Computed values

compound	symmetry	case	theory	remark	result
VCrIr6 intermetallic	P-6m2	point defect Fe_Ir (site 2 of 2), 1 of 18 replaced	r2SCAN+rVV10	-	mean density of states in a window of roughly ±0.4 eV centred on E_F 0.603 states/eV per atom
Ga3BNAs3	Cm	(010) surface, 7.3 Å film	DFT (PBEsol)	-	surface energy 0.34 J m-2
Cs2LiPO4	Cmc21	neutral H interstitial, 32-atom cell	DD-r2SCANH	doubtful: a hybrid seldom loses a moment, so this one has probably kept a false state from its start	computed widest band gap in the vicinity of the Fermi level 6.805 eV; computed E_LUMO − E_HOMO 0.000 eV; total spin magnetic moment of the cell 0.000 μB; maximum local spin moment 0.000 μB
TiVNi2SiGe3	C2/m	-	DFT (PBEsol)	-	volume 13.2 A^3/atom
W8Cr intermetallic	I4/mmm	(110) slab, 13.2 Å thick film	r2SCAN+rVV10	-	electron work function 5.02 eV
Ac2MnNiO6	C2/m	neutral Ni vacancy, 40-atom cell	HSE06 hybrid DFT	-	computed E_LUMO − E_HOMO 0.000 eV; total spin magnetic moment of the cell 16 μB; maximum local spin moment 3.122 μB
Y5Ge3	P63/mcm	-	vdW-DF	-	mean density of states in a window of roughly ±0.4 eV centred on E_F 0.618 states/eV per atom
NiPd2Fe intermetallic	P4/mmm	-	r2SCAN meta-GGA	-	magnetic moment per atom 1.20 μB/atom
Rb2ThPbS4	P2/m	-	PBEsol0	-	computed widest band gap in the vicinity of the Fermi level 3.279 eV; computed E_LUMO − E_HOMO 3.279 eV
(11-20) KLaSSe surface	R3m	10.8 Å thick film	DFT-LDA	-	ionization potential 4.55 eV
YAgS2	C2/m	-	WC	-	computed VBM–CBM gap 1.95 eV
Li4SnPbS4Se2	Cm	-	HSE06 hybrid DFT	-	computed VBM–CBM gap 2.29 eV
Cd4ZnS4Te	R3m	point defect Au_Cd (site 4 of 4), 1 of 16 replaced	HSE06 hybrid DFT	doubtful	total spin magnetic moment of the cell 0.000 μB; maximum local spin moment 0.063 μB
VFe2Pt2 intermetallic	C2/m	(001) slab, 8.5 Å thick film	PBEsol+DMFT	-	largest persistent d-electron local moment in the paramagnet 2.374 μB; highest instantaneous on-site magnetic moment of the d electrons 2.672 μB
Ru5Co3	P3m1	(11-20) surface, 5.3 Å film	PET-OMat-S (machine-learned potential)	-	surface energy 2.87 J m-2
Ba3SrO3 (barium strontium oxide)	R3m	-	evGW@r2SCAN	-	computed VBM–CBM gap 0.65 eV
Ba6Mg2In intermetallic	Fmmm	(100) slab, 12.1 Å thick film	HSEsol	-	mean density of states in a window of roughly ±0.2 eV centred on E_F 0.886 states/eV per atom
TiAl2 intermetallic	I41/amd	point defect Sb_Ti, 1 of 8 replaced	r2SCAN+SOC	doubtful: it includes the strain energy of another functional's geometry	substitutional energy 2.97 eV
BaPtN	P42/mmc	neutral Pt vacancy, 24-atom cell, from the pure elements	DFT (PBEsol)	-	E_f 2.61 eV
ScTi3Co6Ni2 intermetallic	R3m	-	SevenNet-l3i5 (machine-learned potential)	-	elastic stiffness c44 52.35 GPa; highest Gamma-point phonon wavenumber of the calculated cell 357.7 1/cm; ν_H 0.341; v_L (polycrystal) 5.673 km s⁻¹; polycrystalline transverse sound velocity 2.784 km s⁻¹; θ_D^el 400.2 K
HgSnSe (mercury tin selenide)	P3m1	-	TASK	-	computed VBM–CBM gap 0.77 eV
aluminum arsenide (AlAs)	-	point defect Bi_As, 1 of 27 replaced	HSE06 hybrid DFT	-	substitutional energy 1.70 eV
BaAu12	C2/m	neutral Au vacancy (site 2 of 6), 26-atom cell, Au-rich	DFT (PBEsol)	-	E_f 0.88 eV
Pt3NiAl4 intermetallic	P4/mmm	-	MACE-MPA-0 (machine-learned potential)	doubtful: it relaxed to a cell whose proportions differ from the given one's by over 8%	volume 14.0 A^3/atom